Simulation summary

Na$_2$HfI$_6$ (R-3) was studied in GW (G₀W₀@PBEsol), where its theoretical minimum vertical band gap equals 3.853 eV.

Within HSE, Ca$_2$LaTaO$_6$ (C2/m) ([100], [010] shear strain component = +1.12%) is found to have a theoretical minimum vertical band gap of 4.830 eV.